First-principles data

[a tunnelling model on r2SCAN (our DFT code, unrelaxed)] gallium impurity occupying silicon site 3 in plane 3, surrounded by 4 Si, at an amorphous Co₀.₅₀Si₀.₅₀ contact on silicon (sample 2): log₁₀[ρc/(Ω cm²)] = -9.37
[a tunnelling model on r2SCAN (VASP, relaxed)] Sb_Si defect with 1 Ge and 3 Si in its coordination shell at site 1 in plane 4 of the Si₀.₅Ge₀.₅/a-Ti₀.₅₀(Si,Ge)0.50 junction (wide sample 6): log₁₀[ρc/(Ω cm²)] = -9.26
[a tunnelling model on HSE06 + SOC] P-on-Ge substitutional defect in the amorphous Ti₀.₅₀(Si,Ge)0.50 overlayer on Si₀.₅Ge₀.₅ (contact sample 17, site 2, neighbouring atoms: 3 Ti and 3 Si): log₁₀[ρc/(Ω cm²)] = -8.67
[a tunnelling model on r2SCAN (VASP, relaxed)] indium impurity occupying silicon site 1 in plane 2, surrounded by 4 Si, at an amorphous Ti₀.₃₃Si₀.₆₇ contact on silicon (sample 1): log₁₀[ρc/(Ω cm²)] = -9.09
[a tunnelling model on r2SCAN (VASP, relaxed, spin orbit: False)] indium interstitial at site 1 (1 Ti, 5 Ge and 2 Si neighbours) in an amorphous Ti₀.₅₀(Si,Ge)0.50 contact layer on Si₀.₅Ge₀.₅ (sample 15): log₁₀[ρc/(Ω cm²)] = -9.06
[a tunnelling model on r2SCAN (VASP, unrelaxed)] P dopant occupying void site 3, surrounded by 5 Pt and 3 Si atoms, in the film of amorphous-Pt₀.₅₀Si₀.₅₀-on-Si contact sample 3: log₁₀[ρc/(Ω cm²)] = -8.82
[a tunnelling model on r2SCAN (our DFT code, on VASP's structure)] As-doped a-Ti₀.₅₀Si₀.₅₀/Si contact (sample 15, dopant on Si site 8 in the film, coordination 7 Ti + 2 Si): log₁₀[ρc/(Ω cm²)] = -9.18
[a tunnelling model on r2SCAN (VASP, relaxed)] boron interstitial at site 1 (1 Ti, 1 Ge and 2 Si neighbours) in an amorphous Ti₀.₅₀(Si,Ge)0.50 contact layer on Si₀.₅Ge₀.₅ (sample 14): log₁₀[ρc/(Ω cm²)] = -9.07
[a tunnelling model on r2SCAN (VASP, relaxed)] S_Ge defect at film site 10 of the a-Ti₀.₅₀(Si,Ge)0.50/Si₀.₅Ge₀.₅ contact (coordinated by 6 Ti and 1 Ge, wide sample 3): log₁₀[ρc/(Ω cm²)] = -8.94
[a tunnelling model on r2SCAN (VASP, relaxed, k points: 4, spin orbit: False)] In for Si in plane 2 (site 4, with 1 Hf and 4 Si as neighbours) at a contact of amorphous Hf0.50Si0.50 on Si, sample 4: log₁₀[ρc/(Ω cm²)] = -8.88
[a tunnelling model on r2SCAN (our DFT code, on VASP's structure)] sample 16 of silicon contacted by amorphous Ti₀.₅₀Si₀.₅₀ with the Si atom at site 2 of plane 2 (adjacent to 1 Ti and 3 Si) replaced by B: log₁₀[ρc/(Ω cm²)] = -9.11
[a tunnelling model on r2SCAN (VASP, relaxed)] Se for Ge in plane 2 (site 4, with 2 Ti, 2 Ge and 1 Si as neighbours) at a contact of amorphous Ti0.50(Si,Ge)0.50 on Si0.5Ge0.5, sample 10: log₁₀[ρc/(Ω cm²)] = -9.17